{"formula": "Y₅Pt₆", "sg": "Cmmm, no. 65", "xc": "r²SCAN", "imaginary dielectric function ε2 (interband only) at 0.5 eV": 43, "imaginary dielectric function ε2 (interband only) at 0.75 eV": 38, "imaginary dielectric function ε2 (interband only) at 1 eV": 27, "imaginary dielectric function ε2 (interband only) at 1.25 eV": 21, "imaginary dielectric function ε2 (interband only) at 1.5 eV": 17, "imaginary dielectric function ε2 (interband only) at 2 eV": 15}
{"formula": "KGaP₂S₇", "sg": "C2, no. 5", "xc": "HSE06", "calculated direct band gap [eV]": 3.12, "bandgap calculated with spin–orbit coupling (SOC) [eV]": 3.10}
{"formula": "Rb₄Ce₃TbS₈", "sg": "R-3m, no. 166", "xc": "r2SCAN+rVV10", "⟨q_Bader⟩(Rb) [e]": 0.80, "⟨q_Bader⟩(Ce) [e]": 1.88, "⟨q_Bader⟩(Tb) [e]": 1.97, "⟨q_Bader⟩(S) [e]": -1.35}
{"formula": "Au₈Ge₃Bi₃", "sg": "C2/m, no. 12", "xc": "r²SCAN", "electron occupation of the 5d subshell per gold atom": 9.6, "centroid of the occupied Au 5d PDOS (EF = 0) [eV]": -4.82, "electron occupation of the 4s subshell per germanium atom": 1.7, "centroid of the occupied Ge 4s PDOS (EF = 0) [eV]": -8.38, "electron occupation of the 4p subshell per germanium atom": 2.8, "centroid of the occupied Ge 4p PDOS (EF = 0) [eV]": -3.85}
{"formula": "PtCuZn₃", "sg": "C2/c, no. 15", "xc": "r²SCAN", "imaginary dielectric function ε2 (interband only) at 3 eV": 10, "imaginary dielectric function ε2 (interband only) at 5 eV": 6.6}
{"formula": "HfTaNb3", "sg": "Cmcm", "xc": "r²SCAN", "abs(CQ) for Ta [MHz]": 107, "highest zero-field quadrupole resonance frequency of the Ta nuclei [MHz]": 21.2}
{"formula": "FeCo₅Ga₄", "sg": "P4/mmm, no. 123", "xc": "r²SCAN", "iron site moment [μB]": 3.09}
{"formula": "C₁₄H₁₄F₂N₂NiO₁₀S₂", "sg": "P-1, no. 2", "xc": "r2SCAN+rVV10", "electron occupation of the 2p subshell per carbon atom": 2.6, "band center ε_2p − E_VBM of occupied C states [eV]": -5.25, "electron occupation of the 2p subshell per oxygen atom": 4.8, "band center ε_2p − E_VBM of occupied O states [eV]": -4.27, "electron occupation of the 3p subshell per sulfur atom": 1.5, "band center ε_3p − E_VBM of occupied S states [eV]": -7.53}
{"formula": "KBrO₂F₂", "sg": "Cmcm, no. 63", "xc": "r²SCAN", "mean atomic volume [Å^3/atom]": 19.8}
{"formula": "V₃W₃Mo₂", "sg": "Immm, no. 71", "xc": "r²SCAN", "Drude plasma frequency [eV]": 6.65, "√⟨v_F²⟩ [×10⁵ m/s]": 7.14, "resistivity–mean free path product (ρλ) [×10⁻¹⁶ Ω m²]": 8.43, "ωp,min [eV]": 5.57, "largest principal value of ωp [eV]": 7.30, "ρ0λ along the best axis [×10⁻¹⁶ Ω m²]": 6.98}
{"formula": "Ti2V2Mo3", "sg": "C2/m", "xc": "r²SCAN", "remark": "metallic, and in good metals electrons carry most of the heat", "Pugh's ratio B/G": 2.77, "P-wave velocity VP [km s⁻¹]": 5.74, "transverse sound velocity [km s⁻¹]": 2.83, "average sound velocity [km s⁻¹]": 3.18, "θD [K]": 381, "κ_min [W m⁻¹ K⁻¹]": 1.0}
{"formula": "BaAuIn₆", "sg": "P4/mmm, no. 123", "xc": "r²SCAN", "Fermi-level DOS projected onto Ba 5d orbitals (per eV per Ba atom)": 0.33, "Fermi-level DOS projected onto Au 5d orbitals (per eV per Au atom)": 0.060, "Fermi-level DOS projected onto In 5s orbitals (per eV per In atom)": 0.064, "Fermi-level DOS projected onto In 5p orbitals (per eV per In atom)": 0.25}
{"formula": "Pt₂VAl", "sg": "P4/mmm, no. 123", "xc": "r²SCAN", "unsigned on-site spin magnetic moment (V, w/ SOC) [μB]": 1.84}
{"formula": "Cs₂AuHgCl", "sg": "P4/nmm, no. 129", "xc": "r2SCAN+rVV10", "⟨q_Bader⟩(Cs) [e]": 0.79, "⟨q_Bader⟩(Au) [e]": -0.72, "⟨q_Bader⟩(Hg) [e]": -0.01, "⟨q_Bader⟩(Cl) [e]": -0.85}
{"formula": "TlMnInF6", "sg": "P-31c", "xc": "r2SCAN+U", "calculated direct band gap [eV]": 3.33, "bandgap calculated with spin–orbit coupling (SOC) [eV]": 3.13}
{"formula": "Eu₂SAt₂", "sg": "R-3m, no. 166", "xc": "HSE06", "calculated direct band gap [eV]": 1.75}
{"formula": "C17H38N4O3", "sg": "P1", "xc": "r2SCAN+rVV10", "⟨q_Bader⟩(C) [e]": 0.32, "⟨q_Bader⟩(H) [e]": 0.07, "⟨q_Bader⟩(O) [e]": -1.20, "⟨q_Bader⟩(N) [e]": -1.11}
{"formula": "BeSnSb₂", "sg": "I-42d, no. 122", "xc": "r2SCAN+rVV10", "Vzz at the Be nucleus [×10²¹ V/m²]": -0.043, "EFG asymmetry (Be)": 0.00, "abs(CQ) for Be [MHz]": 0.055, "highest zero-field quadrupole resonance frequency of the Be nuclei [MHz]": 0.027, "Vzz at the Sn nucleus [×10²¹ V/m²]": 0.90, "EFG asymmetry (Sn)": 0.00}
{"formula": "Sr₂Mg₃AlSn₄", "sg": "P-4m2, no. 115", "xc": "r²SCAN", "color coordinate L*": 77, "redness (a*)": 2, "CIELAB b*": -8, "chroma in the CIE L*a*b* colour space": 8}
{"formula": "VRh₂Pd", "sg": "P4/mmm, no. 123", "xc": "r²SCAN", "small-sphere absorption in water over the 400–700 nm range [μm²/μm³]": 7.2, "small-sphere absorption in water over the 700–1350 nm range [μm²/μm³]": 2.2}
{"formula": "PdPt₄Zn₅", "sg": "P4/mmm, no. 123", "xc": "r²SCAN", "calculated band gap [eV]": 0.00}
{"formula": "cupric selenate", "sg": "Pnma, no. 62", "xc": "r²SCAN", "slope of Eg versus pressure [meV/GPa]": -28.4, "calculated derivative of the band gap with respect to ln V [eV]": 1.64, "volume dependence of the magnetic moment, ∂ln m/∂ln V": -0.11, "inverse volume compressibility [GPa]": 57.7}
{"formula": "NaPuH₂Br₈", "sg": "P-1, no. 2", "xc": "HSE06", "calculated band gap [eV]": 1.52}
{"formula": "TmZn3P3", "sg": "P63/mmc", "xc": "HSE06", "remark": "4f levels left out", "calculated direct band gap [eV]": 2.06}